Simulation summary

Sn6Fe3Ba (Cmcm) by r2SCAN meta-GGA → DOS at EF with SOC 0.43 per eV per atom
AlAu3Ba (Immm) by r2SCAN meta-GGA → DOS at EF with SOC 0.38 per eV per atom
Zr3Hf8 (R-3m) by r2SCAN meta-GGA → DOS at EF with SOC 1.37 per eV per atom, cohesive energy including spin-orbit coupling 5.82 eV/atom
CoHf2B2 (P4/mbm) by r2SCAN meta-GGA → DOS at EF with SOC 0.32 per eV per atom, cohesive energy including spin-orbit coupling 6.54 eV/atom
Pt2Pd5Ta (Pbam) by r2SCAN meta-GGA → DOS at EF with SOC 0.66 per eV per atom
tetragonal AlPt3 (P4/mbm) by r2SCAN meta-GGA → DOS at EF with SOC 0.53 per eV per atom, cohesive energy including spin-orbit coupling 5.46 eV/atom
SnSc3O (P4/mbm) by r2SCAN meta-GGA → DOS at EF with SOC 0.60 per eV per atom
Na4Np3VS8 (R-3m) by r2SCAN meta-GGA → DOS at EF with SOC 0.17 per eV per atom
Ti5PtSb2 (I4/mcm) by r2SCAN meta-GGA → DOS at EF with SOC 0.79 per eV per atom
Ba2Bi4Sb (I4/mmm) by r²SCAN+rVV10 → DOS at EF with SOC 0.62 per eV per atom
GaIn8Pt3 (Pm-3m) by r2SCAN meta-GGA → DOS at EF with SOC 0.33 per eV per atom
Ga2Ir2CoCrTi2 (P-4m2) by r2SCAN meta-GGA → DOS at EF with SOC 0.14 per eV per atom
IrCo2 (C2/m) by r2SCAN meta-GGA → DOS at EF with SOC 0.85 per eV per atom, cohesive energy including spin-orbit coupling 5.17 eV/atom
Al2Pd8Ta (C2/m) by r2SCAN meta-GGA → DOS at EF with SOC 0.47 per eV per atom
AlZn2AuBa (Imm2) by r2SCAN meta-GGA → DOS at EF with SOC 0.53 per eV per atom
RbTl2CeI8 (P-1) by r²SCAN+rVV10 → DOS at EF with SOC 0.34 per eV per atom
U2CrTl2S6 (C2/m) by r²SCAN+rVV10 → DOS at EF with SOC 0.48 per eV per atom
Zn4Ni15Ta (P4/mmm) by r2SCAN meta-GGA → DOS at EF with SOC 0.56 per eV per atom, cohesive energy including spin-orbit coupling 4.26 eV/atom
TiPt8Zn2 (C2/m) by r2SCAN meta-GGA → DOS at EF with SOC 0.85 per eV per atom, cohesive energy including spin-orbit coupling 4.95 eV/atom
Sc6Sb2As3Te (C2/m) by r2SCAN meta-GGA → DOS at EF with SOC 0.24 per eV per atom
Bi2AuCuEu2 (P3m1) by r²SCAN+rVV10 → DOS at EF with SOC 0.20 per eV per atom
SnPdRhMn (I-4m2) by r2SCAN meta-GGA → DOS at EF with SOC 0.36 per eV per atom
Ba3SbO6 (R-3) by r2SCAN meta-GGA → DOS at EF with SOC 0.50 per eV per atom
Y7Zn2Te2 (Imm2) by r2SCAN meta-GGA → DOS at EF with SOC 0.68 per eV per atom
Mg2PdSn (Pmmn) by r2SCAN meta-GGA → DOS at EF with SOC 0.22 per eV per atom
ZrSnTe (I4/mmm) by r2SCAN meta-GGA → DOS at EF with SOC 0.47 per eV per atom
PtIrHf (Cmcm) by r2SCAN meta-GGA → DOS at EF with SOC 0.46 per eV per atom, cohesive energy including spin-orbit coupling 6.79 eV/atom
Am2LaN3 (C2/m) by r2SCAN meta-GGA → DOS at EF with SOC 0.80 per eV per atom
Pa3O8 (P-62m) by r2SCAN meta-GGA → DOS at EF with SOC 0.36 per eV per atom
Hf2NiCu3Al2 (P3m1) by r2SCAN meta-GGA → DOS at EF with SOC 0.34 per eV per atom, cohesive energy including spin-orbit coupling 4.87 eV/atom
Sn12InPd4 (Im-3) by r2SCAN meta-GGA → DOS at EF with SOC 0.39 per eV per atom
Pt2Sc7Se2 (Imm2) by r2SCAN meta-GGA → DOS at EF with SOC 0.72 per eV per atom